Relaxed structures from a DFT study of Au on Al's site in ScAl7N8 (Cm)

They can include metastable forms and reference structures, such as a clean host or a free molecule. Learned potentials proposed many of the starting structures, and made any amorphous part.

A periodic cell (Al55AuN64Sc8, charge -1, atomic moments summing to 0.8 μB), relaxed in r2SCAN:
128
Lattice="-10.0372 -6.3218 -0.0035 10.0372 -6.3218 0.0035 0.0141 -6.3218 10.9645" pbc="T T T"
N -2.936 -9.474 0.006
Al 0.022 -9.484 0.027
N 1.956 -9.48 0.009
N -2.735 -6.308 0.011
N 2.036 -6.321 0.004
Al 5.039 -6.321 0.035
N 6.996 -6.318 0.021
N -2.93 -3.156 0.008
N 1.955 -3.161 0.004
Al 0.026 -3.15 0.027
Al -2.478 -11.046 0.945
Al 2.549 -7.892 0.939
Al 7.564 -7.908 0.95
Al 2.548 -4.747 0.939
Al 2.517 -11.053 0.979
N -0.589 -10.977 0.991
N -0.558 -8.009 1.008
Al -7.503 -7.907 0.966
Al -2.443 -7.928 0.964
N 4.434 -7.815 0.981
N 4.433 -4.831 0.98
Al -2.43 -4.7 0.967
N -0.55 -4.621 1.013
N -0.586 -1.656 0.991
N -5.698 -7.991 1.138
N -5.703 -4.626 1.191
Al -5.001 -11.068 2.742
Al 5.038 -7.894 2.746
N -3.086 -11.071 2.757
N 1.896 -11.052 2.788
Al 5.064 -11.07 2.825
Al 0.005 -11.046 2.761
Al -10.025 -7.913 2.756
N -8.135 -7.908 2.779
Al -4.989 -7.887 2.782
N -3.074 -7.879 2.766
Al 0.047 -7.922 2.758
N 1.952 -7.921 2.764
N 6.953 -7.89 2.762
N -3.066 -4.755 2.771
Al 0.052 -4.714 2.761
N 1.955 -4.72 2.765
N -0.638 -9.476 3.548
N 4.402 -6.32 3.548
Al -2.519 -9.477 3.643
N -5.646 -6.321 3.585
Al 2.522 -6.32 3.642
N -0.632 -3.159 3.551
Al -2.462 -12.641 3.66
N -0.549 -12.641 3.671
Al 2.503 -12.642 3.651
Al -7.448 -9.469 3.659
N -5.534 -9.486 3.696
Al 2.586 -9.491 3.666
N 4.501 -9.471 3.707
Al 7.528 -9.48 3.651
Al -2.426 -6.32 3.664
N -0.507 -6.319 3.669
N -2.964 -12.643 5.485
Al 0.031 -12.643 5.509
N 1.98 -12.644 5.508
Sc 5.024 -12.648 5.506
N -7.978 -9.475 5.48
Al -4.978 -9.47 5.507
N -3.024 -9.474 5.501
Sc -0.01 -9.481 5.479
N 2.055 -9.492 5.484
Al 5.062 -9.498 5.512
N 7.016 -9.489 5.506
Sc 10.032 -9.484 5.485
N -2.942 -6.321 5.487
Al 0.045 -6.321 5.517
N 1.999 -6.322 5.502
Sc 4.995 -6.323 5.498
Al -2.464 -14.21 6.422
Al 2.554 -14.238 6.431
Al -2.467 -11.075 6.421
Al 2.554 -11.051 6.43
Al 7.575 -11.079 6.437
Al -7.476 -11.037 6.424
N -5.601 -10.935 6.432
N 4.433 -8.035 6.427
Al -2.464 -7.886 6.433
Al 2.558 -7.93 6.426
N -0.582 -14.132 6.464
N -0.584 -11.154 6.463
N 4.438 -10.978 6.48
N -5.601 -7.992 6.479
N -0.585 -7.805 6.471
N -0.583 -4.837 6.473
N -3.069 -14.244 8.228
Al 0.042 -14.21 8.222
N 1.943 -14.213 8.238
N -8.119 -11.068 8.225
Al 0.041 -11.078 8.22
N 1.943 -11.077 8.236
Al -4.983 -11.027 8.189
N -3.068 -11.044 8.226
Al 5.042 -11.047 8.244
N 6.957 -11.049 8.247
Al 5.056 -7.961 8.176
Al -4.995 -7.924 8.24
N -3.08 -7.917 8.244
Al 0.021 -7.889 8.23
N 1.912 -7.904 8.226
Al 0.024 -4.757 8.231
N -5.619 -12.667 8.767
N -0.593 -12.644 8.996
N -5.656 -9.487 9.012
N 4.381 -9.485 9.014
N -0.629 -6.323 9.032
Al -2.435 -15.799 9.145
N -0.522 -15.802 9.142
Al 2.506 -15.811 9.125
Al -7.467 -12.651 9.085
Al -2.479 -12.641 9.095
Al 2.572 -12.645 9.148
N 4.493 -12.646 9.15
Al 7.524 -12.643 9.133
Al -2.434 -9.488 9.144
N -0.524 -9.487 9.142
Al 2.506 -9.48 9.123
Au -4.987 -12.519 10.837
N -7.93 -12.636 10.948
Sc -5.013 -15.759 10.961
Sc -10.015 -12.639 10.957
Sc -0.044 -12.637 10.962
Sc -5 -9.525 10.956

A periodic cell (Al27AuN32Sc4, charge +4), relaxed in HSE06 with forces of up to 0.52 eV/Å left:
64
Lattice="-5.0116 6.3218 5.4805 5.0116 6.3218 -5.4805 -5.0257 6.3218 -5.484" pbc="T T T"
Al 0.014 11.04 -8.019
Al -2.487 9.408 -7.257
N -0.617 9.436 -7.326
Al -2.426 12.664 -7.251
N -0.545 12.622 -7.231
Al -4.971 9.462 -5.461
Al -4.99 15.734 -5.509
N -3.171 6.316 -5.445
Sc 4.727 6.366 -5.405
Sc -0.013 9.39 -5.39
N 2.069 9.441 -5.445
N -3.057 9.473 -5.443
Sc -5.028 12.647 -5.389
N -2.969 12.643 -5.449
N -3.024 15.796 -5.444
Au 0.54 6.424 -4.975
Al -2.433 11.064 -4.572
Al -2.428 14.208 -4.56
Al -2.611 7.845 -4.481
N -5.615 10.942 -4.493
N -0.576 11.135 -4.525
N -5.636 14.337 -4.506
Al 2.659 7.992 -4.431
N -5.521 8.074 -4.372
N -5.337 17.215 -4.394
N -0.77 7.804 -4.326
Al -4.799 10.605 -2.941
Al -4.869 14.491 -2.882
Al -0.006 10.963 -2.787
N 2.024 4.718 -2.692
N 1.945 7.887 -2.675
N -3.027 11.028 -2.714
N -3.029 14.201 -2.707
N -3.085 4.711 -2.643
Al -4.966 7.845 -2.606
N -3.1 7.89 -2.635
Al 0.015 7.868 -2.645
Al 0.209 4.773 -2.389
N -5.685 12.764 -2.093
N -0.381 12.653 -1.996
N -0.597 6.282 -1.859
Al -2.359 12.608 -1.896
Al -2.437 3.162 -1.776
N -0.525 3.176 -1.837
Al -2.497 6.303 -1.787
N -5.609 9.441 -1.818
Al -2.44 9.434 -1.761
Al -7.524 9.482 -1.807
N -0.551 9.464 -1.788
Al -8.292 12.617 -1.819
N -5.78 12.129 -1.169
N -2.469 12.548 0.024
Al -4.954 6.342 0.066
N -3.014 6.305 0.062
N -2.988 9.5 0.058
Sc -5.05 9.696 0.073
N -5.561 7.935 0.918
Al -2.486 4.712 0.974
Al -2.501 7.898 0.964
Al -2.276 10.931 1.021
Al -8.247 11.06 0.989
Al -4.989 7.98 2.667
N -3.12 4.683 2.763
N -3.098 7.907 2.764

A periodic cell (Al27AuN32Sc4, charge +3, net moment 1 μB), relaxed in HSE06 with forces of up to 0.19 eV/Å left:
64
Lattice="-5.0116 6.3218 5.4805 5.0116 6.3218 -5.4805 -5.0257 6.3218 -5.484" pbc="T T T"
Al -0.022 11.074 -8.212
N -0.62 9.486 -7.407
Al -2.503 9.475 -7.334
Al -2.419 12.652 -7.285
N -0.525 12.651 -7.287
Al -5 9.451 -5.472
N -3.029 9.47 -5.472
Sc -0.015 9.476 -5.48
N 2.033 9.464 -5.486
N -3.01 12.651 -5.491
N -3.03 15.834 -5.472
Al -5 15.852 -5.472
Al -2.468 11.097 -4.566
Al -2.468 14.206 -4.567
N -5.596 7.918 -4.541
Al 2.543 7.916 -4.545
Al -2.528 7.956 -4.468
N -5.616 10.938 -4.54
N -0.58 11.146 -4.523
N -5.616 14.365 -4.54
N -5.596 17.384 -4.541
N -0.633 7.789 -4.301
Al -4.938 10.967 -2.82
N -3.061 11.045 -2.754
Al -0.004 11.09 -2.75
Al -4.937 14.336 -2.821
N -3.061 14.258 -2.755
N -3.123 4.738 -2.71
N 1.982 4.767 -2.717
Al -5.034 7.907 -2.731
N -3.124 7.921 -2.71
N 1.982 7.893 -2.719
Al 0.125 4.749 -2.598
Al 0.125 7.912 -2.598
N -5.56 12.652 -2.117
N -0.641 6.33 -1.952
Al -7.477 12.652 -2.01
Al -7.516 9.506 -1.854
N -5.632 9.495 -1.927
Al -2.53 12.652 -1.89
N -0.636 12.652 -1.89
Al -2.454 3.166 -1.824
N -0.533 3.168 -1.829
Al -2.564 6.33 -1.837
Al -2.455 9.492 -1.824
N -0.534 9.492 -1.829
Sc -9.86 12.651 -0.051
N -7.643 12.652 -0.062
Au -5.331 12.652 -0.117
Al -4.967 6.33 0.025
N -3.005 6.33 0.02
Sc -0.05 6.33 0.03
Sc -5.027 9.505 0
N -2.98 9.518 -0.005
N -3.164 12.651 -0.036
Al -2.481 4.709 0.924
Al -2.481 7.951 0.924
Al -2.468 11.065 0.937
N -5.591 7.835 0.957
Al -7.54 11.026 1.012
N -5.645 11.192 1.18
N -3.105 4.747 2.734
Al -5.016 7.892 2.73
N -3.105 7.913 2.734

A periodic cell (Al27AuN32Sc4, charge +2, net moment 2 μB), relaxed in HSE06:
64
Lattice="-5.0116 6.3218 5.4805 5.0116 6.3218 -5.4805 -5.0257 6.3218 -5.484" pbc="T T T"
Al -0.012 11.072 -8.217
N -0.639 9.49 -7.424
Al -2.522 9.472 -7.324
Al -2.438 12.642 -7.287
N -0.535 12.642 -7.286
N 1.851 6.32 -5.481
Al -5.016 9.453 -5.466
N -3.059 9.478 -5.469
Sc 0.017 9.525 -5.506
N 2.065 9.467 -5.477
N -2.99 12.642 -5.483
Al -5.016 15.831 -5.466
N -3.059 15.806 -5.469
Sc -5.054 12.642 -5.448
Al -2.473 11.088 -4.555
Al -2.473 14.196 -4.554
N -5.598 7.906 -4.537
Al 2.537 7.911 -4.53
Al -2.491 7.984 -4.472
N -5.62 10.933 -4.516
N -0.59 11.156 -4.499
N -5.619 14.351 -4.516
N -5.599 17.378 -4.537
N -0.624 7.977 -4.34
Al -4.945 10.956 -2.801
Al -4.945 14.328 -2.801
N -3.113 4.731 -2.711
N 1.964 4.755 -2.714
Al -5.024 7.89 -2.736
N -3.112 7.91 -2.71
N 1.964 7.885 -2.714
N -3.061 11.034 -2.736
Al -0.003 11.079 -2.735
N -3.061 14.249 -2.736
Al 0.086 4.755 -2.621
Al 0.086 7.885 -2.621
N -5.566 12.642 -2.123
Al -7.467 12.642 -1.971
N -0.617 6.32 -1.906
N -5.65 9.472 -1.943
Al -2.533 12.642 -1.865
N -0.635 12.642 -1.864
N -0.529 3.15 -1.815
Al -2.439 3.162 -1.817
Al -2.513 6.32 -1.829
Al -7.533 9.49 -1.844
Al -2.438 9.478 -1.818
N -0.528 9.491 -1.815
Al -4.977 6.32 0.031
N -3.024 6.32 0.025
Sc -4.995 9.438 -0.026
N -2.946 9.495 0.003
Sc -9.832 12.642 -0.029
N -7.598 12.642 -0.021
Au -5.28 12.642 -0.041
Al -2.474 4.715 0.938
Al -2.474 7.925 0.938
Al -2.474 11.051 0.95
N -5.602 7.806 0.981
Al -7.503 10.978 1.009
N -5.636 10.985 1.141
Al -5.015 7.884 2.746
N -3.104 4.747 2.751
N -3.104 7.893 2.751

A periodic cell (Al27AuN32Sc4, charge +1, net moment 1 μB), relaxed in HSE06 with forces of up to 0.13 eV/Å left:
64
Lattice="-5.0116 6.3218 5.4805 5.0116 6.3218 -5.4805 -5.0257 6.3218 -5.484" pbc="T T T"
Al -0.02 11.059 -8.217
N -0.64 9.475 -7.433
Al -2.52 9.461 -7.337
Al -2.445 12.63 -7.285
N -0.543 12.631 -7.285
Al -2.52 15.8 -7.336
Al -5.01 9.417 -5.472
N -3.047 9.449 -5.475
N 2.047 9.441 -5.489
Sc -0.004 9.46 -5.501
N -2.985 12.631 -5.474
Al -5.01 15.845 -5.474
N -3.047 15.813 -5.474
Sc -5.054 12.632 -5.41
Al -2.465 11.063 -4.56
Al -2.466 14.198 -4.56
N -5.603 7.88 -4.537
Al -2.466 7.948 -4.465
Al 2.527 7.882 -4.543
N -5.621 10.889 -4.549
N -0.584 11.132 -4.519
N -5.621 14.374 -4.549
N -5.603 17.381 -4.538
N -0.622 7.94 -4.295
Al -4.964 10.961 -2.821
N -3.067 11.023 -2.751
Al -0.005 11.063 -2.75
N -3.067 14.24 -2.751
Al -4.964 14.301 -2.821
N -3.124 4.724 -2.707
N 1.957 4.749 -2.714
Al -5.03 7.882 -2.736
N -3.122 7.894 -2.706
N 1.958 7.868 -2.713
Al 0.067 4.748 -2.611
Al 0.068 7.87 -2.61
N -5.565 12.631 -2.212
N -5.652 9.466 -1.951
Al -7.441 12.631 -2.006
N -0.619 6.309 -1.859
Al -2.532 12.631 -1.872
N -0.63 12.631 -1.89
Al -2.442 3.147 -1.826
N -0.53 3.128 -1.809
Al -2.513 6.308 -1.823
Al -2.443 9.472 -1.825
N -0.532 9.491 -1.81
N -7.614 12.632 -0.054
Au -5.281 12.63 -0.125
Al -4.976 6.31 0.027
N -3.024 6.308 0.029
Sc -5.016 9.481 -0.02
N -2.964 9.498 -0.007
Sc -9.836 12.631 -0.049
N -3.145 12.632 -0.033
Al -2.474 4.685 0.923
Al -2.474 7.931 0.923
Al -2.485 11.059 0.936
N -5.596 7.809 0.962
Al -7.477 10.993 1.015
N -5.634 11 1.184
N -3.109 4.729 2.734
Al -5.016 7.878 2.731
N -3.109 7.889 2.734

A periodic cell (Al27AuN32Sc4, net moment 2 μB), relaxed in HSE06 with forces of up to 0.13 eV/Å left:
64
Lattice="-5.0116 6.3218 5.4805 5.0116 6.3218 -5.4805 -5.0257 6.3218 -5.484" pbc="T T T"
Al 0.007 11.052 -8.186
N -0.639 9.475 -7.412
Al -2.52 9.471 -7.325
Al -2.448 12.643 -7.288
N -0.543 12.641 -7.286
N 2.198 6.32 -5.479
Al -4.985 9.45 -5.466
Sc -0.013 9.428 -5.479
N -3.037 9.467 -5.468
N 2.049 9.455 -5.477
N -2.964 12.642 -5.468
Al -4.984 15.834 -5.467
N -3.036 15.818 -5.47
Sc -5.034 12.643 -5.408
Al -2.455 11.065 -4.555
Al -2.455 14.22 -4.556
Al -2.525 7.884 -4.499
Al 2.582 7.927 -4.514
N -5.57 7.971 -4.48
N -5.615 10.914 -4.544
N -0.573 11.129 -4.528
N -5.616 14.371 -4.544
N -5.571 17.313 -4.481
N -0.668 7.896 -4.324
Al -4.983 10.998 -2.801
Al 0.019 11.067 -2.761
Al -4.984 14.286 -2.802
N -3.107 4.732 -2.684
N 1.946 4.756 -2.708
Al -5.005 7.91 -2.703
N -3.108 7.907 -2.685
N 1.945 7.883 -2.71
N -3.072 11.039 -2.747
N -3.073 14.246 -2.748
Al 0.043 4.763 -2.643
Al 0.042 7.877 -2.642
N -5.61 12.642 -2.182
N -0.607 12.642 -1.974
N -5.651 9.488 -1.931
Al -7.489 12.642 -1.897
Al -2.491 12.643 -1.887
N -0.526 3.139 -1.806
Al -2.44 3.155 -1.819
Al -2.504 6.32 -1.812
N -0.611 6.32 -1.848
Al -7.531 9.489 -1.845
Al -2.441 9.485 -1.82
N -0.527 9.503 -1.806
Au -5.075 12.641 -0.137
Al -4.978 6.321 0.029
N -3.028 6.319 0.036
Sc -5.024 9.534 0.001
N -2.961 9.506 0.003
N -7.957 12.642 -0.027
Sc -0.011 12.642 -0.029
Al -2.468 4.705 0.937
Al -2.469 7.933 0.936
N -5.585 7.833 0.953
Al -2.431 11.035 0.968
Al -7.537 11.079 0.982
N -5.68 11.066 1.156
N -3.095 4.735 2.741
Al -4.993 7.896 2.72
N -3.096 7.905 2.74

A periodic cell (Al27AuN32Sc4, charge -1, net moment 1 μB), relaxed in HSE06 with forces of up to 0.18 eV/Å left:
64
Lattice="-5.0116 6.3218 5.4805 5.0116 6.3218 -5.4805 -5.0257 6.3218 -5.484" pbc="T T T"
Al 0.022 11.028 -8.177
N -0.639 9.456 -7.407
Al -2.518 9.464 -7.332
Al -2.449 12.633 -7.306
N -0.544 12.633 -7.299
Al -2.519 15.802 -7.333
Sc -0.011 9.391 -5.478
N 2.06 9.445 -5.48
Al -4.973 9.459 -5.469
N -3.04 9.472 -5.483
N -2.95 12.633 -5.479
Al -4.973 15.807 -5.47
N -3.041 15.794 -5.484
Sc -5.02 12.633 -5.423
Al -2.449 11.051 -4.56
Al -2.449 14.215 -4.56
Al -2.567 7.85 -4.527
Al 2.623 7.915 -4.523
N -5.531 8.012 -4.457
N -5.61 10.923 -4.545
N -0.568 11.111 -4.549
N -5.61 14.343 -4.545
N -5.531 17.254 -4.457
N -0.723 7.882 -4.347
Al -5 11.022 -2.783
N -3.074 11.035 -2.751
Al 0.033 11.054 -2.778
Al -5 14.243 -2.784
N -3.074 14.232 -2.751
N -3.103 4.723 -2.678
N 1.942 4.746 -2.726
Al 0.028 4.757 -2.684
Al -4.989 7.917 -2.696
N -3.103 7.9 -2.677
Al 0.028 7.865 -2.683
N 1.942 7.875 -2.726
N -5.653 12.633 -2.146
N -0.579 12.633 -2.041
N -0.607 6.312 -1.861
N -5.651 9.488 -1.926
Al -7.502 12.633 -1.856
Al -2.459 12.633 -1.885
Al -2.436 3.144 -1.826
N -0.522 3.133 -1.814
Al -2.499 6.311 -1.819
Al -2.437 9.479 -1.825
N -0.523 9.49 -1.814
Au -4.899 12.633 -0.061
Al -4.979 6.311 0.018
N -3.028 6.311 0.03
N -2.952 9.499 0.001
Sc -5.024 9.554 0.002
N -8.081 12.633 -0.03
N -2.572 12.633 -0.001
Sc -0.171 12.633 -0.033
Al -2.462 4.699 0.937
N -5.58 7.833 0.932
Al -2.463 7.923 0.937
Al -2.389 11.029 0.958
Al -7.579 11.094 0.953
N -5.734 11.062 1.133
N -3.092 4.719 2.732
Al -4.978 7.89 2.702
N -3.092 7.904 2.732

A periodic cell (Al27AuN32Sc4, charge -2), relaxed in HSE06:
64
Lattice="-5.0116 6.3218 5.4805 5.0116 6.3218 -5.4805 -5.0257 6.3218 -5.484" pbc="T T T"
Al 0.021 11.026 -8.179
N -0.653 9.459 -7.419
Al -2.527 9.465 -7.328
Al -2.456 12.633 -7.308
N -0.548 12.633 -7.3
Al -2.526 15.802 -7.328
N 2.482 6.311 -5.468
Sc -0.002 9.376 -5.484
Al -4.979 9.459 -5.463
N -3.057 9.479 -5.487
N 2.078 9.451 -5.474
N -2.954 12.633 -5.48
Al -4.979 15.808 -5.463
N -3.057 15.787 -5.487
Sc -5.023 12.633 -5.434
Al -2.447 11.048 -4.561
N -0.569 11.118 -4.551
Al -2.447 14.219 -4.561
Al -2.537 7.865 -4.528
Al 2.616 7.914 -4.521
N -5.535 8.012 -4.453
N -5.607 10.929 -4.542
N -5.607 14.338 -4.542
N -5.535 17.254 -4.453
N -0.731 7.973 -4.331
Al -5.002 11.028 -2.77
N -3.07 11.031 -2.752
Al 0.025 11.054 -2.781
Al -5.003 14.239 -2.77
N -3.071 14.235 -2.752
N -3.106 4.721 -2.672
Al 0.018 4.743 -2.701
N 1.94 4.746 -2.723
Al -4.99 7.918 -2.698
N -3.105 7.901 -2.672
Al 0.018 7.879 -2.701
N 1.94 7.876 -2.723
N -5.683 12.633 -2.189
N -0.585 12.633 -2.036
N -0.611 6.311 -1.875
N -5.664 9.485 -1.939
Al -2.474 12.633 -1.869
Al -2.431 3.145 -1.821
N -0.523 3.12 -1.797
Al -2.5 6.311 -1.822
Al -2.431 9.478 -1.821
N -0.523 9.503 -1.797
Al -7.507 12.633 -1.849
Au -4.834 12.633 -0.123
Al -4.982 6.311 0.02
N -3.027 6.311 0.03
N -2.933 9.494 0.006
Sc -5.014 9.568 -0.003
N -8.07 12.633 -0.02
Sc -0.16 12.633 -0.025
Al -2.458 4.702 0.939
N -5.581 7.826 0.93
Al -2.458 7.921 0.94
Al -2.396 11.03 0.959
Al -7.549 11.08 0.952
N -5.743 10.972 1.15
N -3.099 4.717 2.731
Al -4.986 7.891 2.7
N -3.1 7.905 2.731

A periodic cell (Al27AuN32Sc4, charge -4), relaxed in HSE06:
64
Lattice="-5.0116 6.3218 5.4805 5.0116 6.3218 -5.4805 -5.0257 6.3218 -5.484" pbc="T T T"
Al 0.034 11.033 -8.165
N -0.656 9.476 -7.42
Al -2.518 9.464 -7.323
Al -2.472 12.633 -7.259
N -0.552 12.633 -7.277
Al -2.518 15.802 -7.323
Sc 0.003 9.314 -5.484
Al -4.925 9.378 -5.492
N -3.012 9.444 -5.487
N -3.012 15.822 -5.487
Al -4.925 15.887 -5.491
N 2.571 6.311 -5.409
N 2.08 9.449 -5.442
N -2.991 12.633 -5.442
Sc -5.112 12.633 -5.217
N -5.548 10.763 -4.585
Al -2.456 11.04 -4.557
N -0.571 11.103 -4.578
Al -2.456 14.226 -4.556
N -5.548 14.502 -4.584
Al -2.506 7.841 -4.518
Al 2.643 7.91 -4.498
N -5.497 7.973 -4.435
N -5.497 17.294 -4.435
N -0.709 7.94 -4.276
N -5.995 12.632 -3.062
N -3.065 11.007 -2.76
Al -0.009 11.063 -2.796
N -3.065 14.259 -2.76
N -3.09 4.735 -2.651
N 1.945 4.754 -2.693
Al -4.977 7.911 -2.684
N -3.091 7.888 -2.651
N 1.945 7.869 -2.693
Al -5.018 11.072 -2.74
Al -5.019 14.193 -2.737
Al 0.019 4.754 -2.638
Al 0.019 7.869 -2.637
N -0.65 12.633 -2.062
N -5.667 9.469 -1.94
Al -7.451 12.633 -1.908
Al -2.434 3.141 -1.794
N -0.531 3.096 -1.799
Al -2.471 6.311 -1.78
N -0.589 6.311 -1.777
Al -2.433 9.481 -1.794
N -0.53 9.527 -1.798
Al -2.598 12.633 -1.8
Au -5.006 12.634 -0.366
Al -4.961 6.311 0.032
N -2.932 9.495 0.038
Sc -5.009 9.63 -0.003
N -8.056 12.633 -0.044
Sc -0.18 12.633 -0.048
N -3.012 6.311 0.051
N -5.583 7.842 0.903
Al -2.371 4.727 1.014
Al -2.372 7.896 1.014
Al -2.369 11.034 0.983
Al -7.517 11.103 0.963
N -5.719 11.007 1.203
Al -5.021 7.881 2.685
N -3.148 4.685 2.758
N -3.148 7.938 2.758

A periodic cell (Al27AuN32Sc4, charge -3, net moment 1 μB), relaxed in HSE06 with forces of up to 0.14 eV/Å left:
64
Lattice="-5.0116 6.3218 5.4805 5.0116 6.3218 -5.4805 -5.0257 6.3218 -5.484" pbc="T T T"
Al 0.021 11.029 -8.164
N -0.66 9.466 -7.414
Al -2.529 9.464 -7.331
Al -2.468 12.632 -7.292
N -0.558 12.633 -7.293
Al -2.53 15.802 -7.332
Sc 0.011 9.323 -5.486
Al -4.962 9.438 -5.47
N 2.093 9.448 -5.469
N -3.047 9.465 -5.494
N -2.962 12.633 -5.464
Al -4.962 15.829 -5.471
N -3.047 15.801 -5.494
N 2.621 6.311 -5.435
Sc -5.043 12.633 -5.355
N -5.594 10.875 -4.555
Al -2.434 11.036 -4.568
N -0.558 11.105 -4.581
Al -2.434 14.231 -4.569
N -5.594 14.392 -4.555
Al -2.545 7.853 -4.522
Al 2.638 7.907 -4.517
N -5.501 8.01 -4.438
N -5.501 17.256 -4.439
N -0.751 7.975 -4.295
Al -4.999 11.023 -2.761
N -3.062 11.013 -2.768
Al -0.001 11.053 -2.799
Al -4.999 14.243 -2.761
N -3.061 14.254 -2.768
N -3.11 4.732 -2.653
Al 0.016 4.748 -2.679
N 1.94 4.749 -2.717
Al -4.99 7.916 -2.683
N -3.11 7.891 -2.653
Al 0.016 7.874 -2.679
N 1.94 7.872 -2.718
N -5.79 12.633 -2.449
N -0.611 12.633 -2.064
N -5.673 9.479 -1.934
Al -7.528 12.633 -1.888
Al -2.425 3.149 -1.82
N -0.522 3.113 -1.794
Al -2.483 6.311 -1.804
N -0.593 6.311 -1.826
Al -2.426 9.475 -1.82
N -0.522 9.51 -1.795
Al -2.542 12.634 -1.824
Au -4.907 12.632 -0.155
Al -4.97 6.312 0.018
N -3.012 6.311 0.044
N -2.919 9.495 0.012
Sc -5 9.622 -0.006
N -8.07 12.633 -0.041
Sc -0.184 12.633 -0.039
N -5.569 7.84 0.9
Al -2.44 4.696 0.959
Al -2.439 7.926 0.959
Al -2.374 11.037 0.964
Al -7.557 11.091 0.959
N -5.763 10.968 1.185
N -3.133 4.698 2.73
Al -5.012 7.891 2.682
N -3.132 7.924 2.731

A periodic cell (Al27AuN32Sc4), relaxed in HSE06:
64
Lattice="-5.0116 6.3218 5.4805 5.0116 6.3218 -5.4805 -5.0257 6.3218 -5.484" pbc="T T T"
Al -0.012 11.059 -8.216
N -0.647 9.479 -7.449
Al -2.521 9.461 -7.331
Al -2.447 12.634 -7.286
N -0.539 12.635 -7.286
Al -2.521 15.805 -7.332
Al -5.01 9.417 -5.462
N 2.065 9.447 -5.482
N -3.058 9.455 -5.475
Sc 0.002 9.467 -5.502
N -2.984 12.632 -5.475
Al -5.007 15.849 -5.467
N -3.054 15.808 -5.474
Sc -5.053 12.636 -5.424
Al -2.463 11.063 -4.558
Al -2.461 14.201 -4.559
N -5.614 14.375 -4.551
N -5.603 7.876 -4.533
Al 2.519 7.88 -4.541
Al -2.42 7.967 -4.468
N -5.614 10.896 -4.549
N -0.584 11.152 -4.513
N -5.597 17.388 -4.532
N -0.616 8.047 -4.295
Al -4.967 10.98 -2.811
Al -4.965 14.297 -2.815
N -3.116 4.723 -2.703
N 1.963 4.75 -2.708
Al -5.023 7.888 -2.739
N -3.115 7.897 -2.706
N 1.96 7.873 -2.708
N -3.061 11.024 -2.747
Al -0.003 11.067 -2.747
N -3.058 14.244 -2.747
Al 0.064 4.732 -2.627
Al 0.059 7.894 -2.639
N -5.566 12.643 -2.244
N -5.658 9.468 -1.969
Al -7.416 12.634 -1.987
N -0.613 6.314 -1.879
Al -2.534 12.632 -1.859
N -0.627 12.635 -1.877
Al -2.431 3.148 -1.817
N -0.524 3.118 -1.787
Al -2.505 6.311 -1.828
Al -2.432 9.475 -1.821
N -0.524 9.508 -1.789
Au -5.252 12.6 -0.104
Al -4.973 6.313 0.028
N -3.016 6.311 0.027
Sc -5.01 9.485 -0.023
N -2.948 9.494 -0.003
Sc -9.808 12.633 -0.039
N -7.592 12.626 -0.033
N -3.124 12.622 -0.018
Al -2.465 4.689 0.929
Al -2.466 7.932 0.929
Al -2.484 11.058 0.94
N -5.593 7.799 0.966
Al -7.441 10.976 1.017
N -5.629 10.904 1.201
N -3.105 4.738 2.738
Al -5.015 7.881 2.734
N -3.106 7.885 2.74

A periodic cell (Al27AuN32Sc4, charge +2), relaxed in HSE06 with forces of up to 0.19 eV/Å left:
64
Lattice="-5.0116 6.3218 5.4805 5.0116 6.3218 -5.4805 -5.0257 6.3218 -5.484" pbc="T T T"
Al -0.014 11.084 -8.212
N -0.623 9.497 -7.416
Al -2.509 9.486 -7.336
Al -2.43 12.653 -7.283
N -0.532 12.652 -7.282
Al -5 9.445 -5.476
N -3.028 9.465 -5.469
Sc -0.003 9.476 -5.49
N 2.044 9.46 -5.489
N -2.977 12.652 -5.475
N -3.029 15.839 -5.469
Al -5.001 15.86 -5.476
Sc -5.045 12.652 -5.4
Al -2.456 11.089 -4.561
Al -2.456 14.215 -4.562
N -5.595 7.909 -4.541
Al 2.538 7.908 -4.542
Al -2.49 7.956 -4.458
N -5.618 10.911 -4.537
N -0.574 11.143 -4.518
N -5.618 14.393 -4.538
N -5.597 17.396 -4.54
N -0.613 7.848 -4.306
Al -4.942 10.966 -2.821
N -3.058 11.043 -2.753
Al -4.942 14.339 -2.822
N -3.058 14.261 -2.753
N -3.116 4.748 -2.704
N 1.968 4.773 -2.715
Al -5.025 7.899 -2.731
N -3.116 7.912 -2.703
N 1.969 7.889 -2.716
Al 0.003 11.083 -2.748
Al 0.088 4.793 -2.594
Al 0.088 7.868 -2.593
N -5.554 12.652 -2.159
Al -7.458 12.652 -2.014
Al -7.521 9.497 -1.855
N -5.635 9.486 -1.936
Al -2.522 12.652 -1.886
N -0.626 12.652 -1.892
Al -2.443 3.171 -1.825
N -0.527 3.169 -1.831
Al -2.511 6.33 -1.811
N -0.616 6.331 -1.841
Al -2.444 9.49 -1.825
N -0.527 9.492 -1.831
Sc -9.845 12.651 -0.051
N -7.621 12.653 -0.062
Au -5.309 12.654 -0.136
Al -4.969 6.33 0.03
N -3.02 6.331 0.036
Sc -5.017 9.507 -0.009
N -2.97 9.522 -0.009
N -3.156 12.652 -0.044
Al -2.475 4.708 0.922
Al -2.475 7.954 0.922
Al -2.475 11.073 0.939
N -5.585 7.839 0.963
Al -7.503 11.027 1.021
N -5.626 11.137 1.174
N -3.099 4.746 2.736
Al -5.008 7.9 2.732
N -3.099 7.915 2.736
